Simulation summary

monoclinic Ba$_{4}$PtAg$_{2}$ (C2/m) by r2SCAN -> length of lattice vector a 16.96 Å, lattice parameter b 4.788 Å, unit-cell edge length c 7.053 Å, ρ$_{calc}$ 5.691 g cm⁻³, mean nearest-neighbor separation 3.066 Å, lattice angle β of the conventional cell 102.1 deg
TiIr3O8 (R-3), F substituting for O (next to 3 Ir), 1 in 16 by r2SCAN -> length of lattice vector a 6.975 Å, unit-cell edge length c 8.434 Å, average distance from the dopant site to its 3 nearest neighbors 2.083 Å, lattice volume change on a per-atom basis 1.078 %
triclinic H$_{2}$VSeO$_{5}$ (P$\bar{1}$) by rVV10 -> length of lattice vector a 5.864 Å, lattice parameter b 6.097 Å, unit-cell edge length c 6.373 Å
Ti5Cu3 (P4/mmm) by r2SCAN -> length of lattice vector a 2.895 Å, unit-cell edge length c 14.27 Å
MgCdSSe (Cm) by r2SCAN -> length of lattice vector a 15.38 Å, lattice parameter b 4.188 Å, unit-cell edge length c 7.231 Å
orthorhombic CaIrGaSn (Cmc2$_{1}$) by r2SCAN -> length of lattice vector a 4.268 Å, lattice parameter b 10.61 Å, unit-cell edge length c 7.290 Å, ρ$_{calc}$ 8.463 g cm⁻³, mean nearest-neighbor separation 2.723 Å, shortest interatomic distance 2.608 Å
Ti2AlN (P63/mmc), Ag substituting for Al, 25% Ag by r2SCAN -> length of lattice vector a 2.981 Å, unit-cell edge length c 13.70 Å, average distance from the dopant site to its 12 nearest neighbors 2.947 Å, lattice volume change on a per-atom basis 0.855 %
orthorhombic tungstic oxide (Pbcm) by r2SCAN -> length of lattice vector a 3.911 Å, lattice parameter b 7.663 Å, unit-cell edge length c 7.452 Å
monoclinic CdHg$_{2}$Te$_{3}$ (Pm), point defect Tl$_{\mathrm{Hg}}$ (site 3 of 4), 1-in-8 replacement by r2SCAN -> length of lattice vector a 8.067 Å, lattice parameter b 4.680 Å, unit-cell edge length c 11.45 Å, average distance from the dopant site to its 4 nearest neighbors 3.018 Å, lattice volume change on a per-atom basis 1.647 %
orthorhombic Bi$_{3}$AsS$_{6}$ (Cmc2$_{1}$), point defect Se$_{\mathrm{S}}$ (next to 1 As and 3 Bi), 1-in-24 replacement by HSE06 -> length of lattice vector a 10.88 Å, lattice parameter b 13.91 Å, unit-cell edge length c 7.094 Å, average distance from the dopant site to its 4 nearest neighbors 2.975 Å, lattice volume change on a per-atom basis 1.693 %
tetragonal La$_{2}$Co$_{4}$Ge$_{3}$As (P4mm) by r2SCAN -> length of lattice vector a 4.156 Å, unit-cell edge length c 9.973 Å
stannite-type AZTS, point defect Pd$_{\mathrm{Ag}}$, 1-in-8 replacement by r2SCAN -> length of lattice vector a 5.472 Å, unit-cell edge length c 12.12 Å, average distance from the dopant site to its 4 nearest neighbors 2.413 Å, lattice volume change on a per-atom basis -1.059 %
hexagonal Mg$_{3}$PtAl$_{3}$Ge$_{2}$ (P$\bar{6}$2m), point defect Si$_{\mathrm{Ge}}$, 1-in-6 replacement by r2SCAN -> length of lattice vector a 6.732 Å, unit-cell edge length c 4.000 Å, average distance from the dopant site to its 9 nearest neighbors 2.761 Å, lattice volume change on a per-atom basis -0.364 %
monoclinic rhenium(III) iodide (P2$_{1}$/m), point defect Mo$_{\mathrm{Re}}$ (7-fold site), 1-in-6 replacement by r2SCAN+rVV10 -> length of lattice vector a 8.823 Å, lattice parameter b 11.48 Å, unit-cell edge length c 9.254 Å, average distance from the dopant site to its 7 nearest neighbors 2.721 Å, lattice volume change on a per-atom basis -0.005 %
stannite Cu$_{2}$HgGeS$_{4}$, point defect Zn$_{\mathrm{Cu}}$, 1-in-8 replacement by r2SCAN -> length of lattice vector a 5.578 Å, unit-cell edge length c 10.41 Å, average distance from the dopant site to its 4 nearest neighbors 2.357 Å, lattice volume change on a per-atom basis 1.768 %
Hf3S4Se2 (P31m) by HSE06+D3 -> length of lattice vector a 6.331 Å, unit-cell edge length c 6.154 Å, ρ$_{calc}$ 6.387 g cm⁻³, mean nearest-neighbor separation 2.559 Å, mean interlayer distance 6.154 Å
rhombohedral Ba$_{4}$O$_{3}$ (R$\bar{3}$m) by r2SCAN -> length of lattice vector a 3.947 Å, unit-cell edge length c 40.82 Å
tetragonal Ta$_{4}$AlSi (P4/mcc) by r2SCAN -> length of lattice vector a 6.249 Å, unit-cell edge length c 5.087 Å
rhombohedral MgNi$_{2}$Cu$_{3}$ (R$\bar{3}$m) by r2SCAN -> length of lattice vector a 5.113 Å, unit-cell edge length c 18.83 Å, ρ$_{calc}$ 7.765 g cm⁻³, mean nearest-neighbor separation 2.510 Å, shortest interatomic distance 2.498 Å
InGa2AlAs4 (Amm2), Ge substituting for In, 1 in 8 by r2SCAN -> length of lattice vector a 4.082 Å, lattice parameter b 8.169 Å, unit-cell edge length c 11.58 Å, average distance from the dopant site to its 4 nearest neighbors 2.466 Å, lattice volume change on a per-atom basis -0.147 %
monoclinic Ba$_{2}$Pt$_{6}$SnGe (C2/m) by r2SCAN -> length of lattice vector a 12.47 Å, lattice parameter b 5.668 Å, unit-cell edge length c 8.535 Å
FeAu$_{4}$, (101) surface slab, ≈8-Å-thick layer, film plane {551} in the underlying cubic frame by PBEsol -> length of lattice vector a 2.842 Å, lattice parameter b 20.02 Å, mean nearest-neighbor separation 2.677 Å, vertical height h between the lowest and highest atoms 7.769 Å
monoclinic tantalum(IV) selenide (Cm) by r2SCAN+D3(BJ) -> length of lattice vector a 6.008 Å, lattice parameter b 3.471 Å, unit-cell edge length c 12.77 Å, ρ$_{calc}$ 8.560 g cm⁻³, mean nearest-neighbor separation 2.590 Å, average distance from Se to its 3 nearest neighbors 2.592 Å [observed: TaSe2 (α): density = 8.6 g/cm³]
monoclinic Hf$_{2}$Sn$_{2}$S$_{7}$Se (Pm) by r2SCAN+D3(BJ) -> length of lattice vector a 6.420 Å, lattice parameter b 3.656 Å, unit-cell edge length c 11.98 Å